alpha-quartz silica, defect pair of a B-on-Si substitution and an As-on-Si substitution, charge -1, spin 1/2, about C1 symmetry, nucleus: O with 1 Si at 1.60 Å and 1 As at 1.89 Å, 1.89 Å from the atom with the most spin by r2SCAN on HSE06 geometries (remark: this charge is never the stable one) => ¹⁷O quadrupole coupling constant -5.60 MHz, integrated spin magnetization in the atom's Voronoi volume 0.220 electrons
ferroelectric orthorhombic hafnium oxide, O self-interstitial, charge +1, spin 1/2, about C1 symmetry, nucleus: O with 1 O at 1.32 Å and 2 Hf at 2.14 to 2.19 Å, part of the defect and with the most spin by DFT-HSE06 (remark: this charge is never the stable one; the electron may be partly the host's own; the sign means little, as η is near 1) => ¹⁷O quadrupole coupling constant -12.9 MHz, EFG asymmetry parameter η 0.98
α-alumina in #167, defect pair of an O vacancy and a N-on-O substitution, charge 0, spin 1/2, about C1 symmetry, nucleus: O with 4 Al at 1.88 to 2.00 Å, 1.94 Å from the atom with the most spin by r2SCAN on HSE06 geometries => ¹⁷O quadrupole coupling constant 2.86 MHz, integrated spin magnetization in the atom's Voronoi volume 0.031 electrons